Simulation summary

- a free-standing (100) film of 6 cation layers cut from polar orthorhombic (Pca21) Hf0.5Zr0.5O2, polar axis c, Hf and Zr in alternate planes, 1×2 cell, bare, doped with 1 Sr for Hf and 1 O vacancy per 51 Å² cell, dopants in the outermost cation layer at the face with the lower vacuum level before doping: PBEsol on r²SCAN+rVV10 geometries (remark: not checked against measurements) dopant formation energy with rock-salt SrO as source and monoclinic HfO<sub>2</sub> as sink -0.792 eV per Sr, doping-induced change in the vacuum-level step (face with the higher undoped vacuum level minus face with the lower) 1.15 eV